Simulation summary

Formula & Space group & Theory & Result \\
\hline
La-Fe-Co compound La$_{2}$FeCo$_{2}$ & Immm, #71 & r2SCAN & electric field gradient (EFG) V$_{zz}$ at cobalt nuclei -2.30 ×10²¹ V/m²; cobalt electric field gradient (EFG) asymmetry parameter 0.12; Co quadrupolar coupling constant C$_{Q}$ (absolute value) 23.4 MHz; highest-frequency Co NQR line 5.00 MHz \\
Cu2Mg3(AsO4)3 & C2/c & r2SCAN & m$_{e}$* 35.00 mₑ \\
Pd-Ag-Sn compound Pd$_{9}$Ag$_{2}$Sn & P4/mmm, #123 & r2SCAN & E$_{form}$ -0.2 eV/atom \\
Sr6ZnIr2O12 & C2/m & r2SCAN & average Bader charge of Sr 1.60 e; average Bader charge of Zn 1.39 e; average Bader charge of Ir 2.00 e; average Bader charge of O -1.25 e \\
Pt-Ag compound PtAg$_{15}$ & P$\bar{6}$m2, #187 & r2SCAN & theoretical band-gap energy 0.0 eV \\
titanium tantalum silicide TiTa$_{2}$Si$_{6}$ & C222, #21 & r2SCAN & absorption cross section per unit volume of a small sphere in water from 400 to 700 nm 7.9 μm²/μm³; absorption cross section per unit volume of a small sphere in water from 700 to 1350 nm 5.1 μm²/μm³ \\
Fe$_{4}$OF$_{7}$ & Cm, #8 & HSE06 & maximum absolute local magnetic moment on Fe (atomic-sphere integration) 3.90 μ_B; maximum absolute local magnetic moment on O (atomic-sphere integration) 0.13 μ_B \\
Rb$_{2}$Sb$_{4}$S$_{7}$ & P2$_{1}$/c, #14 & r2SCAN+rVV10 & theoretical logarithmic volume derivative of the minimum direct bandgap -0.39 eV; bulk modulus −V(∂P/∂V) 21.1 GPa \\
Hf2MoGa5 & I4/mmm & r2SCAN & CIELAB lightness 79; CIELAB red-green coordinate a* 1; b* 3; CIELAB chroma C* 3 \\
silver lead plutonium bromide Ag$_{2}$PbPuBr$_{8}$ & P$\bar{1}$, #2 & r2SCAN+rVV10 & theoretical min. direct gap 0.23 eV; theoretical band gap with SOC 0.28 eV \\
Pd$_{4}$Ge$_{3}$Si & Pm, #6 & HSE06 & theoretical band-gap energy 0.0 eV \\
yttrium silver indium sulfide Y$_{3}$Ag$_{4}$InS$_{8}$ & R$\bar{3}$m, #166 & r2SCAN+rVV10 & modulus of rigidity 16.1 GPa; tensile modulus 45.1 GPa; transverse contraction ratio 0.40; D$_{calc}$ 5.34 g/cm3; bulk modulus −V(∂P/∂V) 73.5 GPa; Ranganathan–Ostoja-Starzewski anisotropy index 4.8 \\